compound & system & theory & remark & result \\
\hline
amorphous SiO2 with 4.1 OH per nm² & reaction O-H* + MoF6 → O-MoF5* + HF at a full inhibitor layer of acetylacetone (enol) (bound by Hacac → C5H7O2* + H*; 0.7 per nm²), 1.45 nm² cell, gas at 10 Pa & transition-state theory on HSE06-D3(BJ)//r²SCAN+rVV10 & not checked against measurements; one patch of a glass that a learned potential made; the slab has a lower form; with estimated vibrations & log10 of the net rate per site in s⁻¹ at 250 °C, ignoring competing reactions -1.2; log10 of the net rate per site in s⁻¹ at 400 °C, ignoring competing reactions -0.7; log10 of the net rate per site in s⁻¹ at 550 °C, ignoring competing reactions -0.4 \\
one adsorbed Mo atom at a step along the close-packed direction of Mo(110) with an alternating Mo–Ru edge & - & r²SCAN+rVV10 & the slab's magnetism may be an artefact; the added element's arrangement is assumed & total-energy difference, adatom at the base of the step minus adatom on the terrace -0.493 eV \\
one H2O molecule on free-standing monolayer h-BN with a ten-atom hole (two fused rings) whose 8 rim atoms each carry one H & the relaxed defect's two sides differ, and one is called the upper, in its physisorption well on the upper side & HSE06-D3(BJ) on r²SCAN+rVV10 geometries & the molecule can also react with the sheet & calculated E_gap(Γ) for a sheet supercell of 94 atoms 5.44 eV \\
wurtzite GaN with Sr on 4.17% of the cation sites and Sn on 4.17% of the cation sites & stress-free, one quasi-random Ga44Sr2Sn2N48 cell & r²SCAN+rVV10 & - & effective coordination number of N 3.9; mean bond length at N sites 1.956 Å \\
hydroxyl-covered monoclinic HfO₂(1̄11) with OH densities of 2.3 nm⁻² (terminal) and 2.3 nm⁻² (bridging) & C atom (in C6H6N; bonded to H and 2 C; one of 5 alike) of the adsorbed product of the step OH* + aniline → NHPh* + H2O, coverage 0.76 per nm² & r²SCAN+rVV10 & the product may have lower forms & C–H bond length 1.09 Å; C-C bond length (min) 1.39 Å; upper end of the C–C bond-length range 1.41 Å; vertical distance above the highest heavy atom of the adsorbate-free surface 1.7 Å \\
the gas-phase dissociative ionization e⁻ + Hf(CH2SiMe3)Cl3 → HfCl3 + CH2SiMe3⁺ (rearranged) + 2 e⁻ & - & PBE0-D3(BJ)//ωB97X-D3(BJ) & not checked against measurements & thermochemical reaction threshold ΔE(0 K) 9.89 eV \\
clean Ag(111) & ordered monolayer of the thiol C12H10S (R-SH → RS* + ½ H2, R = biphenyl-4-yl), 3.47 molecules per nm², 1 per cell & rev-vdW-DF2 & this kind of calculation missed its lab check; without the metal adatoms that real thiolates bind & adlayer thickness from the outermost atom of the uncoated surface to that of the adsorbates, disregarding hydrogen 8.1 Å \\
bare anatase TiO2(101) & ordered monolayer of the thiol C8H18S (R-SH → RS* + H*, R = octyl, H* on a surface anion), 5.17 molecules per nm², 2 per cell & rev-vdW-DF2 & not checked against measurements; protons moved, so the layer isn't quite the equation's product & grafting energy per molecule from the vapour onto the ungrafted surface (favourable when negative) -1.33 eV; area-normalized reaction energy with respect to the uncoated substrate and the vapor (negative values favorable) -6.9 eV/nm² \\
amorphous In-Zn-O with In:Zn = 2:1 & Zn atom (neighbours O at 1.86, 1.99, 2.00 and 2.03 Å; H at 1.80 Å; nearest metal Zn at 3.00 Å; 1.8 Å from the defect) at an O vacancy holding two H (charge +1; as two H on metals; the missing O was bonded to 3 In and 1 Zn; nearest metals In at 2.2 Å, In at 2.2 Å, In at 2.5 Å, Zn at 2.6 Å and In at 3.3 Å) & LAK on r²SCAN geometries & a learned potential made the glass; the structure isn't a minimum in HSE06; the isotropic part lacks core polarization; this form is never the stable one in HSE06 & isotropic HFCC of ⁶⁷Zn -63.1 MHz; principal ⁶⁷Zn HFCC (smallest in magnitude) -50.5 MHz; principal value of A(⁶⁷Zn) with the second-largest magnitude -53.0 MHz; largest-magnitude ⁶⁷Zn A-tensor principal component -85.7 MHz \\
gas-phase dissociative ionization e⁻ + Ir(MeCp)(CO) → Ir(MeCp) + CO⁺ + 2 e⁻ & - & PBE0-D3(BJ)//ωB97X-D3(BJ) & not checked against measurements; a ground state's spin is unsure & thermochemical reaction threshold ΔE(0 K) 17.15 eV \\
cyclo[C(CHC)CHCHCHCH](ads) → CHCHCHC(CH)CHC(ads) on Rh(111) & - & optB88-vdW//rev-vdW-DF2 & the same calculation in rev-vdW-DF2 missed its lab check & forward activation barrier from the adsorbed reactant 1.26 eV \\
gas-phase abstraction Ir(acac)(CO)2 + H → Ir(CH3C(O)CHC(CH2)O)(CO)2 + H2 & acac: acetylacetonate & r²SCAN-D4//ωB97X-D3(BJ) & the same calculation in ωB97M-V missed its lab check on activation energies & activation enthalpy at 298 K relative to the separated reactants on the doublet surface -2.5 kJ/mol \\
InGaZnO₄ (amorphous) & O atom (bonded to 1 In, 2 Ga and 1 Zn at 1.90 to 2.25 Å), defect-free, quenched sample 3 & HSE06 on r²SCAN geometries & such values missed their lab check; a learned potential made the glass & ¹⁷O C_Q 3.46 MHz \\
amorphous In-Ga-O with In:Ga = 1:1 & Ga atom (bonded to 4 O; 3.25 Å from the defect) at an O vacancy (charge +2; the missing O was bonded to 3 In; nearest metals In at 1.9 Å, In at 2.3 Å, In at 2.4 Å, In at 3.1 Å and Ga at 3.2 Å) & HSE06 on r²SCAN geometries & such values missed their lab check; a learned potential made the glass & NQCC C_Q for Ga-71 -15.5 MHz \\
pristine MgO(100) & etch step F2(g) → F (on 1 Mg and 1 O) + F (on 1 Mg) (F2 breaking its F-F bond), 1.41 nm² cell & RPBE//r²SCAN+rVV10 & not checked against measurements & product energy minus the sum of the isolated reactant energies -1.12 eV \\
H interstitial near the amorphous HfO₂/amorphous SiO₂ interface & 4.0 Å into the amorphous HfO2 from interface 2, bonded to 1 O at charge +1, bonded to 3 Hf at charge -1, Fermi level at the VBM of amorphous HfO2, against H2 molecules & r2SCAN meta-GGA & one site in one model; its depth differs with its charge; not checked against measurements & formation energy (q = -1) 3.90 eV \\